When InB4N5 (No. 44) (at 1.5 gigapascals) is calculated with r²SCAN, the wavenumber of the lowest-lying optical phonon at the Brillouin zone centre (negative if imaginary) is 161.4 cm-1, the mean κ_lat (T = 300 K) is 60.16 W m-1 K-1 and the isotopically pure lattice thermal conductivity κ_pure at 300 K, averaged over x, y and z is 63.55 W m-1 K-1.
We ran PET-OMAD-S (machine-learned potential) on In5Al2Sb3As4 (R3m) and found that its wavenumber of the lowest-lying optical phonon at the Brillouin zone centre (negative if imaginary) is 22.55 cm-1.
We ran PBEsol on AlSc4InN6 (P3m1) and found that its wavenumber of the lowest-lying optical phonon at the Brillouin zone centre (negative if imaginary) is 90.13 cm-1.
When Ba2SrSO6 (No. 225) (at 1.5 gigapascals) is calculated with PBEsol, the wavenumber of the lowest-lying optical phonon at the Brillouin zone centre (negative if imaginary) is 115.8 cm-1, the mean electronic dielectric constant ε_∞ is 4.203, the directionally averaged long-wavelength refractive index is 2.050 and the birefringence (n_e − n_o) is 0.000.